DFT results

Q: What does MS-PBEl give for a nanosheet of AlAsSiS [P3m1, #156] (3-layer) (remark: doubtful)?
A: The conduction band minimum below the vacuum level is 5.29 eV.

Task: estimate the HISS+SOC result for a (11-20) slab of Cd2MgSSe2 [P3m1, #156] (9.7 Å thick film).
Answer: conduction band minimum below the vacuum level 4.49 eV

Q: What does optB86b-vdW give for a (110) slab of GaCuOS [P21/c, #14] (8.9 Å thick film)?
A: The conduction band minimum below the vacuum level is 4.30 eV.

Task: estimate the DFT (PBEsol) result for a (11-20) slab of SnAgCsCl6 [P312, #149] (10.2 Å thick film).
Answer: conduction band minimum below the vacuum level 4.94 eV

Q: What does WC give for a (11-20) slab of HgCd2MgTe4 [R3m, #160] (11.5 Å thick film)?
A: The conduction band minimum below the vacuum level is 3.95 eV.

Task: estimate the DFT (PBEsol) result for a (001) slab of antiferroelectric NaCN (9.7 Å thick film).
Answer: conduction band minimum below the vacuum level 2.79 eV

Q: What does HSE06 hybrid DFT give for a (11-20) slab of SrBaSeTe [R3m, #160] (4.6 Å thick film)?
A: The conduction band minimum below the vacuum level is 1.87 eV.

Task: estimate the PBEsol+D3(BJ) result for the (001) surface of CdGeO3 [C2/c] (7.9 Å film).
Answer: conduction band minimum below the vacuum level 5.50 eV

Task: estimate the HSE06 hybrid DFT result for a (010) slab of BiAgBaSe3 [P21/m, #11] (6.4 Å thick film).
Answer: conduction band minimum below the vacuum level 3.33 eV

Task: estimate the DFT (PBEsol) result for the (11-20) surface of NaTbSe2 [R-3m] (8.2 Å film).
Answer: conduction band minimum below the vacuum level 4.12 eV

Q: What does r2SCAN meta-GGA give for the (010) surface of TlInF3 [C2/m] (4.4 Å film)?
A: The conduction band minimum below the vacuum level is 3.12 eV.

Q: What does HSE06 hybrid DFT give for Li substituting for Cu in a sheet of CuGeO3 (1 in 6) (remark: doubtful)?
A: The conduction band minimum below the vacuum level is 7.29 eV.

Q: What does r2SCAN+D3(BJ) give for a nanosheet of SnZrS3Se [Pmn21, #31] (3-layer) (remark: doubtful)?
A: The conduction band minimum below the vacuum level is 6.17 eV.

Q: What does r2SCAN meta-GGA give for a (11-20) slab of PbLaSbO6 [P312, #149] (8.2 Å thick film)?
A: The conduction band minimum below the vacuum level is 5.04 eV.

Task: estimate the HSE06+D3(BJ) result for a nanosheet of Mo2Nb2S3Se5 [Cm, #8] (1 ML) (remark: doubtful).
Answer: conduction band minimum below the vacuum level 5.63 eV

Task: estimate the DFT-LDA result for a nanosheet of ordered GeS0.5Se0.5 [P21/c, #14] (2-layer).
Answer: conduction band minimum below the vacuum level 3.81 eV